Calculated properties

1. CuZn11Ca2Ge4 (space group I4/mmm, no. 139): PET-OMat-S (machine-learned potential) cell volume per atom 17.3 A^3/atom
2. Sc4CN (space group P2/m, no. 10): PBEsol density of states within about 0.4 eV of the Fermi energy 0.832 states/eV per atom
3. CdZn4Sc6Si (space group Cmmm, no. 65): HSE06 enthalpy of formation -0.44 eV atom⁻¹
4. (100)-oriented PtIrZr2Si2 surface (space group Pmn2_1, no. 31), t_film = 7.8 Å: PET-OMAD-S (machine-learned potential) γ_surf 2.44 J/m^2
5. Mo3NbS2Se6 (space group P-6m2, no. 187), As substituting for Se (site 3 of 3), substituted fraction x = 1/18: GAM density of states within about 0.4 eV of the Fermi energy 0.353 states/eV per atom
6. CrLi2Cl4 (space group C2/c, no. 15), neutral O interstitial, supercell size: 28 atoms: PBEsol+U (remark: not the ground state) calculated HOMO-LUMO energy gap ΔEHL 1.096 eV
7. NiCs4O4 (space group C2/m, no. 12): LDA total magnetic moment per atom 0.22 μB per atom
8. ordered In0.125Ga0.875Se0.5S0.5 (space group Pm, no. 6), As substituting for Se (site 3 of 4), substituted fraction x = 1/8: rVV10 substitutional energy 1.31 eV
9. Ti5Nb3C8 (space group R3m, no. 160): r2SCAN enthalpy of formation -0.93 eV atom⁻¹
10. InGa2As2Sb (space group I-4m2), (100) surface, 4.2 Å film: LDA calculated VBM–CBM gap 0.88 eV
11. Rh3W (space group Pm-3m, no. 221): r2SCAN enthalpy of formation -0.23 eV atom⁻¹
12. Mo3V8Hf (space group P3m1, no. 156), Ta substituting for vanadium (site 4 of 4), substituted fraction x = 1/24: r2SCAN density of states within about 0.4 eV of the Fermi energy 0.743 states/eV per atom
13. (110)-oriented BiAgMg surface (space group F-43m, no. 216), t_film = 7.0 Å: LDA (remark: doubtful) density of states within about 0.2 eV of the Fermi energy 0.229 states/eV per atom
14. YAsTe (space group Pnma), (001) surface, 6.0 Å film: LDA (remark: doubtful: it includes the strain energy of another functional's geometry) γ_surf 1.23 J/m^2
15. D022 TaPd3 (space group I4/mmm): r2SCAN lattice constant a 3.895 Å, cell length c 8.004 Å; vs measured: a = 3.88, c = 7.978 Å (D022)
16. ordered LaIr2Sn1.5Ge0.5 (space group P-4m2, no. 115), neutral Sn-on-Ir antisite (site 1 of 3), relative to the pure elements, supercell of 30 atoms: r2SCAN formation energy E_f 1.32 eV
17. (001)-oriented ReSrF6 surface (space group Fm-3m, no. 225), t_film = 13.0 Å: LDA valence band maximum below the vacuum level 4.84 eV
18. Zr3SSe4Te (space group P3m1): r2SCAN+D3(BJ) (remark: doubtful: the average over energy may be far from the value at the Fermi level itself, and can even change the other way) density of states within about 0.4 eV of the Fermi energy 0.155 states/eV per atom
19. (110)-oriented Ta2Ca2O7 surface (space group C2/m, no. 12), t_film = 16.3 Å: AM05 conduction band minimum below the vacuum level 2.18 eV
20. MoPd2Ge3 (space group Pmc21), neutral Mo-on-Ge antisite (next to 2 Ge, 1 Mo and 5 Pd), 24-atom cell: r2SCAN average displacement of first-nearest-neighbor atoms away from the defect site 0.016 Å, max. displacement of host atoms 0.189 Å
21. NbTaYLaO8 (space group C2, no. 5): HSE06 calculated VBM–CBM gap 5.34 eV
22. WV2O6 (space group P42/mnm), Mn substituting for V, 1 in 8: PBEsol density of states within about 0.4 eV of the Fermi energy 0.529 states/eV per atom, spin polarisation in the vicinity of the Fermi level 45.09 %, net magnetic moment of the simulation cell (spin only) 16.87 μ_B, highest spin magnetic moment among all atomic sites 3.589 μ_B
23. InMg2N (space group R-3m, no. 166): r2SCAN+D3(BJ)-ATM enthalpy of formation -0.59 eV atom⁻¹
24. Al7CuPt4 (space group R3m, no. 160), neutral missing Pt atom (site 3 of 4), supercell size: 48 atoms: HSE06 density of states within about 0.4 eV of the Fermi energy 0.319 states/eV per atom
25. monoclinic double perovskite HfLa2MgO6, N substituting for O (site 1 of 3), substituted fraction x = 1/24: r2SCAN calculated maximum bandgap in the neighbourhood of the Fermi energy 3.109 eV, calculated HOMO-LUMO energy gap ΔEHL 1.291 eV
26. Al3In4P6As (space group R3m, no. 160): r2SCAN lattice constant a 4.065 Å, cell length c 69.84 Å
27. ordered CsRhSe1.5S0.5 (space group Cm, no. 8): PBEsol directional harmonic mean hole mass ⟨1/mh*⟩⁻¹ 0.876 mₑ, modulus of rigidity (Hill average) 32.58 GPa, Hill Young's modulus EH 82.94 GPa, highest Gamma-point phonon wavenumber of the calculated cell 296.8 cm^-1, mixing energy relative to CsRhSe2 and CsRhS2 in the R-3m structure 6.937 meV/atom, Poisson's ratio (Hill) 0.273
28. La6GaSn2, (10-10) film, about 7 Å thick (on the ordered crystal's own axes), with Sc for the outermost La: PBEsol+SOC density of states within about 0.2 eV of the Fermi energy 1.140 states/eV per atom
29. ReRb2I6 (space group Fm-3m, no. 225): LDA (remark: not the ground state; doubtful: it includes the strain energy of another functional's geometry) enthalpy of formation -0.93 eV atom⁻¹
30. ordered Mg0.5Hg0.25Zn0.25Se0.25S0.75 (space group Cm, no. 8): HSEsol cell volume per atom 22.9 A^3/atom
31. PuI3 (space group Cmcm, no. 63), two-dimensional crystal, 2-layer slab: r2SCAN+D3(BJ) conduction band minimum below the vacuum level 5.31 eV
32. AuPd3Cr (space group C2/c, no. 15): HSE06 (remark: not the ground state) density of states within about 0.2 eV of the Fermi energy 0.314 states/eV per atom, spin polarisation in the vicinity of the Fermi level 10.11 %, highest spin magnetic moment among all atomic sites 3.706 μ_B